Calculated properties

compound  symmetry  functional  result
Cu9Zn2Ga  P4/mmm  r²SCAN  interband imaginary permittivity ε″ at 0.5 eV 65; interband imaginary permittivity ε″ at 0.75 eV 20; interband imaginary permittivity ε″ at 1 eV 8.5; interband imaginary permittivity ε″ at 1.25 eV 4.6; interband imaginary permittivity ε″ at 1.5 eV 3.0; interband imaginary permittivity ε″ at 2 eV 3.6
La₄Pd₃Zn  Pmm2  r²SCAN  interband imaginary permittivity ε″ at 0.5 eV 74; interband imaginary permittivity ε″ at 0.75 eV 49; interband imaginary permittivity ε″ at 1 eV 32; interband imaginary permittivity ε″ at 1.25 eV 21; interband imaginary permittivity ε″ at 1.5 eV 19; interband imaginary permittivity ε″ at 2 eV 14
LaRh₃As  I4mm  r²SCAN  interband imaginary permittivity ε″ at 3 eV 16; interband imaginary permittivity ε″ at 5 eV 6.7
RbCu4S3  P4/mmm  r²SCAN  interband imaginary permittivity ε″ at 3 eV 1.6; interband imaginary permittivity ε″ at 5 eV 7.6
Mg3Ag4Ga4  C2/m  r²SCAN  interband imaginary permittivity ε″ at 0.5 eV 128; interband imaginary permittivity ε″ at 0.75 eV 67; interband imaginary permittivity ε″ at 1 eV 39; interband imaginary permittivity ε″ at 1.25 eV 26; interband imaginary permittivity ε″ at 1.5 eV 21; interband imaginary permittivity ε″ at 2 eV 27
PtTi₆N₄  Cmcm  r²SCAN  interband imaginary permittivity ε″ at 3 eV 10; interband imaginary permittivity ε″ at 5 eV 8.8
La₄BiTe₂Se  P2/m  r2SCAN+rVV10  interband imaginary permittivity ε″ at 0.5 eV 44; interband imaginary permittivity ε″ at 0.75 eV 16; interband imaginary permittivity ε″ at 1 eV 5.6; interband imaginary permittivity ε″ at 1.25 eV 3.2; interband imaginary permittivity ε″ at 1.5 eV 2.7; interband imaginary permittivity ε″ at 2 eV 4.2
Cs2BH4  P21/m  r2SCAN+rVV10  interband imaginary permittivity ε″ at 3 eV 0.20; interband imaginary permittivity ε″ at 5 eV 0.25